First-principles data

CdRhCo2C [P4/mmm, tetragonal] by PBEsol -> V/N 12 A^3/atom
O (oxygen) [P4_2/mnm, tetragonal], at p = 3 GPa by LDA+SOC -> total magnetic moment per atom 1.0 μ_B/atom
Pb4MgSe3Te2 [R-3m] by PBE0 -> calculated band gap E_g 1.4 eV
Co2Cu5Ni5 [C2/m, monoclinic], under biaxial strain of +1.5% in the (001) plane by PET-OMat-S (machine-learned potential) -> V/N 11 A^3/atom